[PBEsol] Sc3InGa2N6 in P3m1: theoretical band gap E_g = 0.5 eV